Calculated properties

Task: estimate the PBEsol result for Ba3 Lu2 O7 [I4/mmm] (+2% (110) biaxial strain) (remark: without LO-TO splitting).
Answer: highest zone-center phonon frequency 535 cm⁻¹

Task: estimate the r²SCAN result for Al2 Mg1 O6 Sn1 [R3] (+1.5% (0001) biaxial strain) (remark: without LO-TO splitting).
Answer: highest zone-center phonon frequency 692 cm⁻¹

Task: estimate the PET-OMAD-S (machine-learned potential) result for MgBeGe2P4 [I-4] (-2% biaxial strain in the (110) plane) (remark: without LO-TO splitting).
Answer: highest zone-center phonon frequency 556 cm⁻¹

Q: What does PET-OMat-S (machine-learned potential) give for Fe2CoGe [P4/mmm] (-1% biaxial strain in the (100) plane) (remark: without LO-TO splitting)?
A: The highest zone-center phonon frequency is 284 cm⁻¹.

Q: What does PET-OMat-S (machine-learned potential) give for As3 Ga1 In3 Sb1 [Pm] (under uniaxial strain of -1.5% in the [001] direction) (remark: without LO-TO splitting)?
A: The highest zone-center phonon frequency is 211 cm⁻¹.

Task: estimate the HSE06 result for Ti2InN MAX phase (remark: without LO-TO splitting).
Answer: highest zone-center phonon frequency 591 cm⁻¹

Task: estimate the r²SCAN result for Ir5 Ru1 [Cmmm] (+2% (001) biaxial strain) (remark: without LO-TO splitting).
Answer: highest zone-center phonon frequency 203 cm⁻¹

Task: estimate the PBEsol result for MgGa2GeO6 [R3] (remark: without LO-TO splitting).
Answer: highest zone-center phonon frequency 674 cm⁻¹